DFT results

compound  functional  remark  n at 1550 nm
amorphous Si12Ge9Te41S38  r2SCAN with HSE06's shift  a learned potential made the glass  3.390
amorphous Ge31Si19Ga14Te36  r2SCAN with HSE06's shift  a learned potential made the glass  4.238
amorphous germanium-antimony-tellurium (16 at.% Ge, 20 at.% Sb and 64 at.% Te)  r2SCAN with HSE06's shift  a learned potential made the glass  4.996
amorphous As50Sn15Sb5Te30  r2SCAN with HSE06's shift  a learned potential made the glass  5.376
amorphous Sb32Ge6S50Te12  r2SCAN with HSE06's shift  a learned potential made the glass  2.957
amorphous germanium-silicon-tellurium (20 at.% Ge, 6 at.% Si and 74 at.% Te)  r2SCAN with HSE06's shift  a learned potential made the glass  4.129
amorphous Ge$_2$PSe$_7$  r2SCAN with HSE06's shift  a learned potential made the glass  2.532
amorphous antimony-selenium (52 at.% Sb and 48 at.% Se)  r2SCAN with HSE06's shift  a learned potential made the glass  4.158
amorphous Ge49Sb7Te31S13  r2SCAN with HSE06's shift  a learned potential made the glass  4.521
amorphous germanium-antimony-selenium-sulfur (23 at.% Ge, 21 at.% Sb, 26 at.% Se and 30 at.% S)  r2SCAN with HSE06's shift  a learned potential made the glass  2.894
amorphous As48Ge20Te32  r2SCAN with HSE06's shift  a learned potential made the glass  4.223
amorphous Ge13S50Te37  r2SCAN with HSE06's shift  a learned potential made the glass  3.131